monoclinic CsGaC9Te2 in C2/m, no. 12
functional: r2SCAN+rVV10
density: 3.88 g/cm³
energy above competing phases: 37 meV/atom
cohesive energy: 6.25 eV/atom
states at Fermi level: 0.02 per eV per atom

trigonal Sr3Th3F16 (strontium thorium fluoride) in P31m, no. 157
functional: r2SCAN+rVV10
remark: with spin-orbit coupling
energy above competing phases: 81 meV/atom

cubic ordered In0.75Al1.25O3 in Ia-3d, no. 230
functional: r2SCAN
formation energy: -2.71 eV/atom

LiBaCuS2 in Fddd
functional: HSE06
calculated least direct gap: 1.89 eV
calculated band gap with spin-orbit coupling: 1.89 eV

Cs2NaLi4SbTe2 in R3m, (11-20) surface
functional: HSE06, as a correction to r2SCAN+rVV10
remark: a learned potential puts a cut that couldn't be used 0.08 J/m² lower
ionisation energy by HSE06: 3.37 eV
electron affinity by HSE06 at the most stable face: 1.59 eV

half-Heusler TiPtSn
functional: r2SCAN+rVV10
shear modulus: 64 GPa
Young's modulus: 169 GPa

orthorhombic Gd7TiV7SiO32 in Fmm2, no. 42
functional: HSE06
volume: 13.3 Å³/atom

monoclinic Zr4Ta4N11 (zirconium tantalum nitride) in C2/m, no. 12
functional: r2SCAN
formation energy: -1.52 eV/atom